When Zr2SSe3 (No. 156) (at the lattice parameters of Sn2SSe3) is calculated with B3LYP, the calculated smallest direct gap is 1.953 eV.

We ran r2SCAN meta-GGA on titanium orthosilicate (TiSiO4) (No. 216) (at 4 GPa) and found that its calculated smallest direct gap is 5.195 eV.

We ran r2SCAN meta-GGA on Cd3Pb3S5Se (No. 156) and found that its volume is 30.2 Å³/atom.

We ran revTPSS on Ba2CaOsO6 (No. 225) (+1% equibiaxial strain in (111)) (remark: not the ground state) and found that its density of states within about 0.2 eV of the Fermi level is 0.457 states/eV per atom, its spin polarisation near the Fermi level is 85.67 % and its largest spin moment on one atom is 1.289 μB.

We ran DFT (PBEsol) on YScN2 (C2/m) (R-3m order) and found that its lattice constant a is 10.95 Å, its lattice constant b is 3.301 Å, its lattice constant c is 5.719 Å, its density is 5.283 g/cm³ and its mean distance to the nearest neighbour is 2.313 Å.

We ran PET-OMat-S (machine-learned potential) on GaBNSb (No. 156) (remark: doubtful: it includes the strain energy of another functional's geometry) and found that its formation energy is 0.03 eV/atom.

When Hf4Zn3 (No. 191) is calculated with PET-OMat-S (machine-learned potential), the elastic constant C44 is 41.27 GPa.

When SnGe3Si2N8 (No. 6) (+1% equibiaxial strain in (001)) is calculated with DFT-LDA, the volume is 12.2 Å³/atom.